| crystal | symmetry | case | functional | remark | result |
|---|---|---|---|---|---|
| zinc-blende GaAs | #216 | sulfur–magnesium defect pair (SAs–MgGa), charge 0, C3v symmetry, atom: the defect's S, with 3 Ga and 1 Mg as neighbours | r2SCAN meta-GGA | - | on-site force constant (stiffest axis, with all other atoms held) 7.65 eV/Å²; on-site force constant (middle axis, with all other atoms held) 7.06 eV/Å²; on-site force constant (softest axis, with all other atoms held) 7.05 eV/Å² |
| isolated Ru adatom at the A-type step (square microfacet) of Ru(0001), with every third edge site occupied by W | - | - | transition-state theory on PBEsol | the same calculation in r2SCAN+rVV10 missed its lab check on barriers; the added element's arrangement is assumed | rate per path of descending the step by a hop (25 °C) 7.1e-06 s⁻¹; rate per path of descending the step by a hop (100 °C) 0.026 s⁻¹; rate per path of descending the step by a hop (250 °C) 290 s⁻¹; rate per path of descending the step by a hop (400 °C) 51000 s⁻¹ |